With r2SCAN, we obtain for a Cd_Ag center in CuAgNiCo [No. 25] (substitution level 1/8) a lattice parameter a of 2.621 Å, a cell parameter along the b axis of 4.366 Å, a cell length c of 4.467 Å, a mean distance between the dopant and its 12 nearest neighbours of 2.651 Å and a change in cell volume per atom of 0.716 %.

With r2SCAN, we obtain for a B_Si center (site 2 of 5) in SnSi5C6 [No. 8] (substitution level 1/15) a lattice parameter a of 11.68 Å, a cell parameter along the b axis of 3.117 Å, a cell length c of 7.543 Å, a mean distance between the dopant and its 4 nearest neighbours of 1.802 Å and a change in cell volume per atom of -1.623 %.